{"formula": "Rb2WBr6", "sg": "Fm-3m", "xc": "r2SCAN meta-GGA", "maximum local moment m_max [μ_B]": 1.30, "volume magnetization μ0M [T]": 0.00}
{"formula": "Ca2IrN2", "sg": "I4/mmm, tetragonal", "xc": "r2SCAN meta-GGA", "maximum local moment m_max [μ_B]": 0.19, "volume magnetization μ0M [T]": 0.00, "Fermi-level spin polarization magnitude [%]": 0.00, "lowest energy among non-FM spin configurations, referenced to FM [meV per magnetic atom]": -6}
{"formula": "FeSiO3", "sg": "C2/c", "xc": "r²SCAN+U", "maximum local moment m_max [μ_B]": 3.51, "volume magnetization μ0M [T]": 0.00, "lowest energy among non-FM spin configurations, referenced to FM [meV per magnetic atom]": -1}
{"formula": "FeCo10B3", "sg": "Fm-3m, cubic", "xc": "r2SCAN meta-GGA", "maximum local moment m_max [μ_B]": 3.12, "volume magnetization μ0M [T]": 1.47, "Fermi-level spin polarization magnitude [%]": 68, "lowest energy among non-FM spin configurations, referenced to FM [meV per magnetic atom]": 96}